DFT results

HSEsol run on 4H-germanium (space group No. 194), (0001) surface, slab thickness 6.7 Å, H-passivated finished: ionization potential (IP) = 5.08 eV